Simulation summary

tetragonal ZrTiC2 (P4/mmm) was studied in WC, where its DOS near E_F (about ±0.2 eV) equals 0.162 states/eV per atom and its average electron speed at the Fermi level equals 4.949 10⁵ m/s.
Within MGGAC, ScBr2I (P63/mmc) is found to have a DOS near E_F (about ±0.2 eV) of 0.773 states/eV per atom.
Within optB86b-vdW, monoclinic Ag2TiCrS4 (P2/m) (keeping the Na2TiCrS4 lattice) is found to have a DOS near E_F (about ±0.2 eV) of 0.531 states/eV per atom, a near-E_F spin polarization of 88.71 % and a maximum atom-resolved spin moment of 3.165 μB.
trigonal Cu2ZrAs2 (P-3m1) was studied in DFT-HSE06, where its DOS near E_F (about ±0.2 eV) equals 0.110 states/eV per atom.
Within vdW-DF2, Pd3TeS3Se2 (P3m1) (on the lattice of Pt3TeS3Se2) is found to have a DOS near E_F (about ±0.2 eV) of 0.396 states/eV per atom.
Within DFT-HSE06, VCu3 (Pm-3m) (on the lattice of VIr3) is found to have a DOS near E_F (about ±0.2 eV) of 0.236 states/eV per atom, a near-E_F spin polarization of -14.76 % and a maximum atom-resolved spin moment of 2.808 μB.
Within optB88-vdW, VIr2Rh (P4/mmm) (+2% biaxial strain in the (110) plane, other dimensions held) is found to have a DOS near E_F (about ±0.2 eV) of 0.613 states/eV per atom, an average electron speed at the Fermi level of 4.586 10⁵ m/s, an E_strain of 24.27 meV per atom and an avg. in-plane stress (+ = tension) of 13.09 GPa.
tetragonal Al3Au2Zn (P4/mmm) was studied in DFT-PBEsol, where its DOS near E_F (about ±0.2 eV) equals 0.281 states/eV per atom, its Drude ħω_p (rms average over x, y and z) equals 7.709 eV, its intraband plasma frequency ω_p (E ∥ ab) equals 8.972 eV, its c-axis Drude plasma frequency equals 4.159 eV, its ρ_0λ averaged over transport directions equals 10.59 10⁻¹⁶ Ω m² and its basal-plane ρλ equals 7.962 10⁻¹⁶ Ω m².
cubic Ti2MoRu (Fm-3m) was studied in DFT-r2SCAN, where its DOS near E_F (about ±0.2 eV) equals 0.924 states/eV per atom, its average electron speed at the Fermi level equals 4.831 10⁵ m/s, its arithmetic mean of the Voigt and Reuss shear moduli equals 65.72 GPa, its Young's modulus (Voigt–Reuss–Hill average) equals 178.1 GPa, its elastic stiffness constant C11 equals 340.4 GPa and its elastic stiffness constant C12 equals 137.5 GPa.
orthorhombic TiTaCo2Si2 (Amm2) (biaxial ε_∥ = -3.6%, (010) plane) was studied in DFT-PBEsol, where its DOS near E_F (about ±0.2 eV) equals 0.841 states/eV per atom, its E_strain equals 10.63 meV per atom and its avg. in-plane stress (+ = tension) equals -2.317 GPa.
orthorhombic ScZnGaIn (Pmmm) was studied in DFT-HSE06, where its DOS near E_F (about ±0.2 eV) equals 0.239 states/eV per atom and its average electron speed at the Fermi level equals 9.736 10⁵ m/s.
Within rSCAN, cubic CuSi (Pm-3m) is found to have a DOS near E_F (about ±0.2 eV) of 0.374 states/eV per atom and an average electron speed at the Fermi level of 12.26 10⁵ m/s.